r²SCAN predicts that an O atom (bonded to 1 Ga and 2 Zn; 3.78 Å from the defect) at an O vacancy holding two H (charge +2; as one H on metal and a hydroxyl; the missing O was bonded to 3 In; nearest metals In at 2.0 Å, In at 2.1 Å, In at 2.3 Å, Zn at 3.1 Å and In at 3.2 Å) in amorphous InGaZnO4 (remark: not checked against measurements; a learned potential made the glass; without the cell's charged background, about 0.2 eV higher per unit of positive charge; with the core hole its sign may differ) has an initial-state O 1s core-level binding energy shift relative to the O average in the defect-free film of -0.14 eV and an O 1s binding energy shift in the initial-state approximation, relative to the same atom without the defect of 0.28 eV.
B2GP-PLYP-D3(BJ)//ωB97X-D3(BJ) predicts that the gas-phase dissociative electron attachment e⁻ + YCl3(CO) → YCl2(CO)⁻ + Cl (remark: not checked against measurements) has a 0 K thermochemical limit for the reaction of 3.90 eV.
LAK on r2SCAN geometries gives an O atom (bonded to 3 Ga; to 4 Ga without the defect; 2.76 Å from the defect) at interstitial H (charge -1; as H on metal; nearest metals Ga at 1.6 Å, Ga at 1.9 Å, Ga at 2.8 Å, Ga at 2.9 Å and Ga at 2.9 Å) in amorphous Ga2O3 (remark: such values missed their lab check; a learned potential made the glass; usually not the lowest form at this charge) a ¹⁷O quadrupolar coupling constant C_Q of 1.89 MHz.
HSE06-D3(BJ)//r2SCAN+rVV10 gives the reaction 2 Bi (top layer) → Bi2(g) + a dimer vacancy (desorption of a group V dimer) at the two atoms of one dimer (bare Bi and bare Bi) on clean Si(001)-2×1, strained by +3.0% in its plane (2.51 nm² cell) (remark: not checked against measurements; its electronic state is in doubt) a ΔE to the non-interacting products (reaction energy) of 6.50 eV.
r2SCAN+rVV10 gives isolated tantalum atom on a free-standing hexagonal BN monolayer with a single nitrogen vacancy (at the transition state for passing through) a z (mid-plane of the sheet = 0) of 1.03 Å, a Bader charge of Ta of 1.53 e, a Hirshfeld spin population of Ta, N↑ − N↓ of 0.60 μB, a total spin moment of the cell of 0 μB, a closest Ta–N distance of 2.00 Å and a closest Ta–B distance of 2.13 Å.
transition-state theory on HSE06-D3(BJ)//r2SCAN+rVV10 gives bis(cyclopentadienyl)dimethylhafnium adsorbed on a full inhibitor layer of acetic acid (bound by AcOH + NH2* → C2H3O2* + NH3; 4.3 per nm²), less one molecule per cell, on a-Si3N4 slab terminated by NH2 (4.3 nm⁻²) and NH (4.3 nm⁻²) (1.16 nm² cell) (remark: not checked against measurements; one patch of a glass that a learned potential made; the slab has a lower form; with estimated vibrations) an activation energy for molecular desorption from the Arrhenius equation at 250 °C of 0.83 eV, a 150 °C rate constant for desorption as the intact molecule, as log10(k/s⁻¹) of 7.9, a 250 °C rate constant for desorption as the intact molecule, as log10(k/s⁻¹) of 9.8 and a 350 °C rate constant for desorption as the intact molecule, as log10(k/s⁻¹) of 11.1.
r2SCAN on HSE06 geometries predicts that B at the Mg position (B_{Mg}) in periclase (magnesium oxide) (charge 0, spin 1/2, about C3v symmetry, nucleus: O with 6 Mg at 2.04 to 2.13 Å, 4.18 Å from the atom with the most spin, mean of 6 alike) (remark: in a test radical the isotropic part was over 25% off the all-electron value) has a ¹⁷O A_iso of -6.29 MHz and an electron–nuclear dipolar coupling constant T for ¹⁷O (A∥ = A_iso + 2T) of -0.36 MHz.
PBEsol gives ZrO2:La,Ge (P21/c monoclinic), La on 6.25% and Ge on 3.12% of cation sites, compensating vacancies on 1.56% of O sites (stress-free, one quasi-random Zr29La2GeO63 cell) (remark: not checked against measurements) an energy above the polar orthorhombic phase (Pca2_1) of -31.4 meV per formula unit.
r²SCAN gives one added water molecule (whole or as two hydroxyls) in amorphous Ga-Zn oxide (Ga:Zn = 2:1) (at a site beside a void where it rests at charge 0 as two hydroxyls, with O bonded to Zn at 1.99 Å, Zn at 2.00 Å, Zn at 2.18 Å, and O bonded to Zn at 2.01 Å, Zn at 2.04 Å, Ga at 2.12 Å, Fermi level at the conduction band minimum, against water vapour) (remark: a learned potential made the glass; not checked against measurements, and a related check on crystals missed; without dispersion; one site in one model) a formation energy at charge 0 of -1.86 eV.
LAK on r2SCAN geometries gives a Ga atom (bonded to 4 O; 3.22 Å from the defect) at an O vacancy (charge 0; the missing O was bonded to 2 In and 1 Ga; nearest metals In at 1.6 Å, Ga at 1.9 Å, In at 2.0 Å, Ga at 3.2 Å and Ga at 3.2 Å) in amorphous In-Ga-Zn-O (In:Ga:Zn = 1:3:2) (remark: such values missed their lab check; a learned potential made the glass) a ⁷¹Ga quadrupolar coupling constant C_Q of 22.9 MHz.
r2SCAN+rVV10 gives the reaction Si(nPr)(OMe)3 → Si(nPr)(OMe)2* + OMe* (Si(nPr)(OMe)3 = trimethoxy(propyl)silane) on hydroxylated monoclinic ZrO2(-111) with 4.5 bridging OH nm⁻² (1.33 nm² cell) (remark: this method missed its lab check on barriers) an ETS − E(separated reactants) of -1.63 eV.
a collision-limit estimate on CCSD(T)//PBE0-D3(BJ) predicts that the gas-phase reaction SiCp(OMe)3 → SiCp(OMe)2 + OMe (remark: not checked against measurements) has a log10 of an upper bound on the high-pressure rate constant in s⁻¹ at 200 °C of -37.3, a log10 of an upper bound on the high-pressure rate constant in s⁻¹ at 300 °C of -27.4 and a log10 of an upper bound on the high-pressure rate constant in s⁻¹ at 400 °C of -20.4.
ωB97X-D3(BJ) gives the gas-phase abstraction Rh(acac)(cod) + OH → Rh(cyclo[CH2CH2CHCHCH2CHCHCH])(acac) + H2O (acac: acetylacetonate, cod: 1,5-cyclooctadiene) a ΔSr(T = 298 K, P = 1 bar) of 23.0 J/(mol K) and a zero-point energy correction to the reaction enthalpy of -3.3 kJ/mol.
HSE06 predicts that Lu at the Hf position (Lu_{Hf}) in m-hafnia (net spin 1 μB at charge 0 and 0 μB at charge -1) (remark: the same atoms are lower as another defect; such values missed their lab check) has an energy of the effective phonon mode at charge 0, 1D configuration coordinate for the 0/-1 transition of 25 meV, a Franck–Condon energy EFC in final charge state -1, from the ground-state geometry of initial charge state 0 of 1.22 eV, a Huang-Rhys parameter for charge state -1, from the relaxed geometry of charge state 0 of 35, an energy of the effective phonon mode at charge -1, 1D configuration coordinate for the 0/-1 transition of 29 meV and a photoluminescence linewidth at 0 K for recombination of a conduction-band electron with the defect in charge state 0 of 0.54 eV.
HSE06-D3(BJ)//r2SCAN+rVV10 gives the reaction SiH3CH3(g) → SiH2CH3* + H* (dissociative adsorption) at two neighbouring rebonded atoms at a step's foot (bare Ge and bare Ge) on otherwise H-covered Si(001)-2×1 with rebonded SB steps (4.73 nm² cell) (remark: r2SCAN+rVV10 missed its lab check on barriers) an activation barrier relative to the adsorbed state of 0.25 eV, a saddle-point energy relative to the separated reactants of -0.35 eV and a barrier for the reverse reaction of 1.84 eV.
transition-state theory on r2SCAN+rVV10 with PBEsol's prefactor gives a lone cobalt adatom on a pseudomorphic Ni monolayer film on Ru(0001) (remark: not checked against measurements; it's partly embedded in the top layer; the added element's arrangement is assumed) a rate constant k_hop(25 °C) per path, easiest direction of 1.6e+09 s⁻¹, a rate constant k_hop(100 °C) per path, easiest direction of 8e+09 s⁻¹, a rate constant k_hop(250 °C) per path, easiest direction of 5e+10 s⁻¹ and a rate constant k_hop(400 °C) per path, easiest direction of 1.4e+11 s⁻¹.